formula	case	theory	remark	segregation energy relative to the most stable bulk Mo site (negative = bound) [eV]
interstitial carbon at the asymmetric 48.9° Σ51 boundary (1 -4 0)/(-10 -2 7) in body-centred cubic molybdenum	site at rank 3 of 123 in descending stability according to a machine-learned interatomic potential, solute atoms per area 0.81 nm⁻²	RPBE	not checked against measurements	-2.13